DFT results

Within PET-MAD-S 1.6 (machine-learned potential), ordered Si<sub>0.125</sub>Ge<sub>0.875</sub> (P3m1, #156) is found to have a formation energy from the elements of 0.01 eV/atom. CaCd2Zn5O8 (P3m1) was studied in DFT-PBEsol, where its formation energy from the elements equals -1.47 eV/atom.